crystal & symmetry & functional & result \\
\hline
tetragonal La$_{4}$YAu$_{5}$ & P4/mmm & r2SCAN & resistivity times mean free path along worst axis 21.4 ×10⁻¹⁶ Ω m² \\
orthorhombic W$_{2}$Rh$_{3}$Ir$_{3}$ & Amm2 & r2SCAN & plasma frequency 4.34 eV; rms Fermi velocity 3.99 ×10⁵ m/s; resistivity times mean free path 11.4 ×10⁻¹⁶ Ω m²; lowest plasma frequency 4.26 eV; highest plasma frequency 4.39 eV; resistivity times mean free path along best axis 11.1 ×10⁻¹⁶ Ω m² \\
orthorhombic Bi$_{2}$PuO$_{6}$ & Immm & r2SCAN & states at Fermi level with spin-orbit coupling 0.23 per eV per atom \\
tetragonal CoRh$_{6}$Pt & P4/mmm & r2SCAN & volume 13.7 Å³ per atom \\
orthorhombic Sr$_{2}$NiPdO$_{5}$ & Cmc2$_{1}$ & r2SCAN+U & elastic constant (C44) 55.3 GPa; elastic constant (C55) 36.1 GPa; elastic constant (C66) 47.1 GPa \\
orthorhombic Sc$_{2}$PtGa$_{3}$ & Pmm2 & r2SCAN & interband ε2 (0.5 eV) 69; interband ε2 (0.75 eV) 37; interband ε2 (1 eV) 26; interband ε2 (1.25 eV) 26; interband ε2 (1.5 eV) 26; interband ε2 (2 eV) 17 \\
ScPt3Zn2 & P4/mmm & r2SCAN & mean interband ε2 from 800 to 2500 nm 36 \\
KInSnCl6 & P312 & r2SCAN+rVV10 & electron effective mass 1.00 electron masses \\
In2GaNpCl6 & R3 & r2SCAN+U & nearest neighbours (Np–Cl) 2.74 Å; nearest neighbours (Ga–Cl) 2.99 Å; nearest neighbours (In–Cl) 3.04 Å \\
trigonal BaAg$_{2}$(CO$_{3}$)$_{2}$ & P$\bar{3}$ & r2SCAN+rVV10 & electron mass (in the ab plane) 0.58 m_e; electron mass (along c) 0.97 m_e \\
trigonal BaBiAsO$_{6}$ & P312 & r2SCAN & nearest neighbours (As–O) 1.86 Å; nearest neighbours (Bi–O) 2.11 Å; nearest neighbours (Ba–O) 2.71 Å \\
CaAg2Ga5 & Immm & r2SCAN & width of hyperbolic range 0.00 eV; mean interband ε2 from 800 to 2500 nm 50 \\